Computed values

1. Si(111), with one F on each top Si atom, etch step (*Si)2SiF2 + HF(g) → (*Si)SiF3 + *SiH (HF breaking the Si-Si back bond; once the site has reacted with 1 F2), 1.15 nm² cell: HSE06-D3(BJ)//r2SCAN+rVV10 with a CCSD(T) cluster correction (remark: r2SCAN+rVV10 missed its lab check on barriers; an adsorbed atom starts beneath the surface; other bonds change too) backward reaction barrier 2.60 eV
2. regular network O atom close to the interface of amorphous HfO2 on amorphous In3GaZn2O8, 0.5 Å into the amorphous In3GaZn2O8 from interface 1, total charge +1, reaction: O-H → H on another O, sought towards the channel's middle: r2SCAN (remark: one path at one site in one model; not checked against measurements) activation energy for the reverse reaction, Ea,r 0.61 eV
3. threefold-coordinated Si atom bonded to two Si and one O, close to the HfSiO4/Si(001) interface, 0.6 Å into the Si from interface 2, the lower (001) face of Si against HfSiO4, total charge 0, reaction: Si-H → bare Si + H in a nearby bond: r2SCAN (remark: one path at one site in one model; the products have a lower arrangement; the same calculation in HSE06 missed its lab check) activation energy for the reverse reaction, Ea,r 0.52 eV, energy of the final state relative to the initial state 2.16 eV
4. adsorbate-free MgO(100), etch step *MgBr + HBr(g) → *MgBr-Br + H (on 1 O) (HBr splitting its H-Br bond; once the site has reacted with 1 HBr), 1.41 nm² cell: RPBE//r2SCAN+rVV10 (remark: not checked against measurements; a barrierless path may exist; a lower path may exist; the product isn't quite the equation's) reverse activation energy from an intermediate 0.73 eV
5. SiO2 (amorphous, F coverage 4.1 nm⁻²), etch step (*O)SiF3 + HF(g) + NH3(g) → *OH + NH3(g) + SiF4(g) (HF breaking the last Si-O back bond, with NH3 as the proton's relay; once the site has reacted with 1 HF), at the Si that starts bonded to F at 1.56, F at 1.57, F at 1.57 and O at 1.61 Å, whose 1.61 Å bond breaks, 1.45 nm² cell: RPBE//r2SCAN+rVV10 (remark: r2SCAN+rVV10 missed its lab check on barriers; a barrierless path may exist; a higher saddle may lie on the way; one patch of a glass that a learned potential made; one site of one small amorphous model; the saddle covers only a later part of the step; the saddle covers only part of the step; the surface is metastable, as it has a lower form) E(TS) − E(adsorbed products) 0.37 eV
6. three-Ga-backed N dangling-bond trap near the Al2O3-on-GaN(0001) interface, 1.0 Å into the GaN from interface 2, the N face, (000-1), of GaN against Al2O3, total charge 0, reaction: N• + H2 → N-H + H: RPBE (remark: one path at one site in one model; no saddle lies above both ends; not checked against measurements) activation energy for the reverse reaction, Ea,r 0.48 eV
7. O vacancy in the vicinity of the a-InGa3Zn2O8/a-HfO2 interface, 0.2 Å into the amorphous HfO2 from interface 1, total charge 0, reaction: the O vacancy + H2 → 2 H on its cations: RPBE (remark: one path at one site in one model; the products have a lower arrangement; not checked against measurements) activation energy for the reverse reaction, Ea,r 0.62 eV
8. an O vacancy near the interface of amorphous HfO2 on monolayer WS2, 2.1 Å into the amorphous HfO2 from interface 1, total charge +1, reaction: H in the O vacancy → the vacancy + H on a nearby anion: HSE06+D3(BJ) (remark: one path at one site in one model; the products have a lower arrangement; not checked against measurements) activation energy for the reverse reaction, Ea,r 0.30 eV, energy of the final state relative to the initial state 2.27 eV
9. fluorinated α-phase Al2O3(0001) with 15.3 F per square nanometre, ligand transfer F* + Ga(CH3)3 → CH3* + GaF(CH3)2, which hands CH3 to a top Al atom (originally bonded to 3 O and 3 F), 1.37 nm² cell: r2SCAN+rVV10 (remark: this method missed its lab check on barriers; other bonds change too) reverse reaction barrier with the products still adsorbed 0.38 eV, maximum energy climb along the path through desorption, from any state to a later one 2.01 eV
10. near-interface dangling-bond defect on a Si atom bonded to three O atoms, in SiO2 on the polar (0001)/(000-1) surfaces of 4H-SiC, 4.6 Å into the amorphous SiO2 from interface 1, the Si face, (0001), of 4H-SiC against SiO2, total charge 0, reaction: Si• + HF → Si-F + H: HISS (remark: one path at one site in one model; the released atom ends up bonded, not free; an end point may not be fully relaxed; more than one step, with one saddle converged; not checked against measurements) activation energy for the reverse reaction, Ea,r 4.49 eV
11. regular network Zn-O bond near the interface of a-In3GaZn2O8 with an a-Al2O3 overlayer, 0.6 Å into the amorphous In3GaZn2O8 from interface 2, total charge 0, reaction: Zn-O + H2 → Zn-H + H-O: r2SCAN+rVV10 (remark: one path at one site in one model; may include a change elsewhere in the stack; not checked against measurements) activation energy for the reverse reaction, Ea,r 1.02 eV
12. Si2=N• dangling bond near the Si3N4/polar Al0.25Ga0.75N interfaces, 5.5 Å into the amorphous Si3N4 from interface 1, the metal face, (0001), of Al0.25Ga0.75N against Si3N4, total charge 0, reaction: N• + H2 → N-H + H: r2SCAN (remark: one path at one site in one model; the released atom ends up bonded, not free; not checked against measurements) activation energy for the reverse reaction, Ea,r 1.08 eV
13. Mo(110) with a terrace Cl coverage of 3.6 nm⁻², etch step *MoCl3 + *Cl → MoCl4(g) (the Mo is an adatom, and takes Cl from the terrace), 1.12 nm² cell: RPBE//r2SCAN+rVV10 (remark: not checked against measurements; a structure isn't fully relaxed; its electronic state is in doubt) reverse reaction barrier with the products still adsorbed 0.45 eV
14. bare Cu2O(111), ligand transfer O* + SF4 → O-SF3* + F*, which hands F to a top Cu atom (originally bonded to 1 O), 1.24 nm² cell: r2SCAN+rVV10 (remark: not checked against measurements; a barrierless path may exist; its electronic state is in doubt; much of the barrier may be the way back from a partly reacted state; other bonds change too) backward reaction barrier 1.97 eV
15. GaN(0001), with three Cl for every four top Ga atoms, etch step *GaCl2 + *N + HF(g) + H2O(g) → *GaCl2-F + *N-H + H2O(g) (HF splitting its H-F bond over GaCl2 and N, with H2O as the proton's relay), 1.05 nm² cell: RPBE//r2SCAN+rVV10 (remark: not checked against measurements; a higher saddle may lie on the way; other bonds change too; the polar slab has an unscreened field; the product isn't quite the equation's; the saddle covers only a later part of the step; the saddle covers only part of the step) reverse reaction barrier with the products still adsorbed 1.38 eV
16. O dangling bond (backed by one Si) near the interface of SiO2 on Si0.75Ge0.25(001) strained to Si, 5.3 Å into the amorphous SiO2 from interface 1, total charge 0, reaction: O-H + H′2 → O-H′ + HH′: HSE06 (remark: one path at one site in one model; the products have a lower arrangement; this method missed its lab check) activation energy for the reverse reaction, Ea,r 2.89 eV
17. β-Si3N4(0001) slab capped with 6.0 OH/nm² and 6.0 NH/nm², etch step (*N)2(*NH)SiF + H2O(g) → (*N)(*NH)SiF(OH) + *NH (H2O breaking the Si-N back bond (to *N)), 1.50 nm² cell: HSE06-D3(BJ)//r2SCAN+rVV10 with a CCSD(T) cluster correction (remark: r2SCAN+rVV10 missed its lab check on barriers; a higher saddle may lie on the way; the saddle covers only a later part of the step; the saddle covers only part of the step; the saddle may be that of another motion; the surface is metastable, as it has a lower form) ΔE‡_rev 0.90 eV
18. O vacancy in the vicinity of the a-InGaZnO4/a-SiO2 interface (model no. 2), 0.5 Å into the amorphous SiO2 from interface 2, total charge +1, reaction: H in the O vacancy → the vacancy + H on a nearby anion: r2SCAN (remark: one path at one site in one model; the products have a lower arrangement; the end differs between HSE06 and r2SCAN; not checked against measurements) activation energy for the reverse reaction, Ea,r 0.64 eV, energy of the final state relative to the initial state 2.07 eV
19. a regular Al-O bond near the interface of amorphous Al2O3 on amorphous InGaZn4O7, 2.9 Å into the amorphous Al2O3 from interface 1, total charge 0, reaction: Al-O + H2 → Al-H + H-O: r2SCAN+rVV10 (remark: one path at one site in one model; not checked against measurements) activation energy for the reverse reaction, Ea,r 0.13 eV
20. O vacancy in the vicinity of the a-In2O3/a-HfO2 interface, 0.6 Å into the amorphous In2O3 from interface 1, total charge +1, reaction: H in the O vacancy → the vacancy + H on a nearby anion: HISS (remark: one path at one site in one model; an end point may not be fully relaxed; the products have a lower arrangement; not checked against measurements) activation energy for the reverse reaction, Ea,r 1.40 eV, energy of the final state relative to the initial state 0.00 eV
21. an O vacancy near the interface of amorphous HfO2 on amorphous InGaZn4O7, 1.8 Å into the amorphous HfO2 from interface 2, total charge +2, reaction: H in the O vacancy + H on a nearby anion → the vacancy + H2: r2SCAN (remark: one path at one site in one model; the products have a lower arrangement; not checked against measurements) activation energy for the reverse reaction, Ea,r 0.64 eV, energy of the final state relative to the initial state 0.34 eV
22. Si0.5Ge0.5(100)-(2×1) surface, each dimer atom capped by one H, etch step (*Ge)2(*GeH)SiF + HF(g) + H2O(g) → (*Ge)2SiF2 + *GeH2 + H2O(g) (HF breaking the Si-Ge dimer bond, with H2O as the proton's relay), at a site where one Si atom starts bonded to F at 1.61, Ge at 2.38, Ge at 2.39, Ge at 2.45 Å, 1.22 nm² cell: HSE06-D3(BJ)//r2SCAN+rVV10 (remark: r2SCAN+rVV10 missed its lab check on barriers; a higher saddle may lie on the way; a lower path may exist; one random arrangement of the alloy; the saddle covers only a later part of the step; the saddle covers only part of the step) reverse reaction barrier with the products still adsorbed 1.63 eV
23. gallium dangling bond back-bonded to three nitrogen atoms near the interface of SiO2 on polar GaN faces, 0.7 Å into the GaN from interface 1, the Ga face, (0001), of GaN against SiO2, total charge +1, reaction: Ga-H + H on an anion → bare Ga + H2: HSE06 (remark: one path at one site in one model; an end point may not be fully relaxed; the end is hardly a minimum; not checked against measurements) activation energy for the reverse reaction, Ea,r 0.00 eV, energy of the final state relative to the initial state 0.54 eV
24. bare (111) facet of bixbyite-structured In2O3, ligand transfer O* + SF4 → O-SF3* + F*, which hands F to a top In atom (originally bonded to 5 O), 1.78 nm² cell: RPBE//r2SCAN+rVV10 (remark: not checked against measurements; a lower path may exist; other bonds change too; the ligand ends on another atom) backward reaction barrier 1.84 eV
25. near-interface Si dangling bond backed by three Si, HfO2 on Si(001), 0.7 Å into the Si from interface 2, the lower (001) face of Si against HfO2, total charge 0, reaction: Si• + HCl → Si-Cl + H: r2SCAN (remark: one path at one site in one model; the released atom ends up bonded, not free; the products have a lower arrangement; not checked against measurements) activation energy for the reverse reaction, Ea,r 1.09 eV, energy of the final state relative to the initial state -1.05 eV
26. Si(001) surface covered with SiO2, Si dangling bond (backed by three Si, a model of the Pb1 centre) near the interface, 0.6 Å into the Si from interface 2, total charge 0, reaction: Si-H + NH3 → Si-NH2 + H2: r2SCAN+rVV10 (remark: one path at one site in one model; an end point may not be fully relaxed; more than one step, with one saddle converged; not checked against measurements) activation energy for the reverse reaction, Ea,r 1.54 eV
27. dangling bond on a Ga atom back-bonded to two As and one O, near the interface between Al2O3 and GaAs(001) terminated by Ga, 0.8 Å into the GaAs from interface 1, the upper cation-terminated (001) face of GaAs against Al2O3, total charge 0, reaction: Ga-H + H′2 → Ga-H′ + HH′: r2SCAN (remark: one path at one site in one model; a doubtful saddle; no saddle lies above both ends; not checked against measurements) activation energy for the reverse reaction, Ea,r 1.02 eV
28. an N vacancy near the interface of Si3N4 on Si(001), 0.1 Å into the Si from interface 1, total charge +2, reaction: H in the N vacancy → the vacancy + H on a nearby anion: r2SCAN (remark: one path at one site in one model; the products have a lower arrangement; not checked against measurements) activation energy for the reverse reaction, Ea,r 1.20 eV
29. In dangling bond (back-bonded to two P and one O) near the HfO2/In-terminated InP(001) interface, 0.9 Å into the InP from interface 2, the lower cation-terminated (001) face of InP against HfO2, total charge +1, reaction: In-H + H in a bond of the channel → bare In + H2: HISS (remark: one path at one site in one model; the bonds that change differ from those named; the products have a lower arrangement; not checked against measurements) activation energy for the reverse reaction, Ea,r 1.35 eV
30. near-interface Ge dangling bond backed by three Ge, GeO2 on Ge(001), 0.9 Å into the Ge from interface 1, total charge 0, reaction: Ge• + HF → Ge-F + H: r2SCAN (remark: one path at one site in one model; a route with other bond changes is lower; may include a change elsewhere in the stack; the end is hardly a minimum; not checked against measurements) activation energy for the reverse reaction, Ea,r 0.01 eV
31. bare Ru(0001), reaction MoO2Cl2 → MoOCl2* + O* (dissociative adsorption), 1.01 nm² cell: rev-vdW-DF2//r2SCAN+rVV10 (remark: r2SCAN+rVV10 missed its lab check on barriers; a higher saddle may lie on the way; other bonds change too; the saddle covers only a later part of the step; the saddle may be that of another motion) backward reaction barrier 0.60 eV
32. bare amorphous HfO2, etch step *HfBr3 + HBr(g) → *HfBr3-Br + H (on 1 O) (HBr splitting its H-Br bond; once the site has reacted with 3 HBr), 1.19 nm² cell: ωB97M-V//r2SCAN+rVV10 (remark: not checked against measurements; a higher saddle may lie on the way; a lower path may exist; a surface atom is also pulled from its site; one patch of a glass that a learned potential made; other bonds change too; the product isn't quite the equation's; the saddle covers only a later part of the step; the saddle covers only part of the step; the saddle may be that of another motion) backward reaction barrier 0.82 eV